Computed values

## InGaAsSb (R3m, no. 160)
PBEsol results
formation energy: -0.17 eV per atom

## ordered Sn₀.₅₆₂₅Si₀.₄₃₇₅ (Pm, no. 6)
PBEsol results
formation energy: 0.16 eV per atom

## CaAgAs (P63/mmc)
LDA results
remark: doubtful: it includes the strain energy of another functional's geometry
formation energy: -0.78 eV per atom

## Ca₃ZnO₄ (Pm3̄m, no. 221)
r2SCAN results
formation energy: -2.75 eV per atom